Ti₄InC₂As in P-6m2; DFT (r2SCAN); average Bader volume of Ti: 9.6 Å3; average Bader volume of In: 26.4 Å3; average Bader volume of C: 13.8 Å3; average Bader volume of As: 20.9 Å3
Zr-Cu-Zn compound Zr₂CuZn₁₆ in R3m; DFT (r2SCAN); imaginary part of the interband dielectric function at 3 eV: 25; imaginary part of the interband dielectric function at 5 eV: 7.3